DFT results

## Zn vacancy with added 2 H near the interface of amorphous Al2O3 on ZnO(11-20), 2.3 Å from interface 1 on the ZnO side
HSE results
remark: one site in one model; a metastable level; this method missed its lab check
thermodynamic charge transition level ε(+2/+1) referenced to the ZnO valence band maximum: 1.31 eV
thermodynamic charge transition level ε(+1/0) referenced to the ZnO valence band maximum: 0.40 eV